Simulation summary

Calculations on Ba₃SrAsBiO (Imm2) with PBEsol yield an E_form of -1.6 eV/atom.

Calculations on CsBeBr₃ (Cmc2₁) with MS1 yield an E_form of -1.5 eV/atom.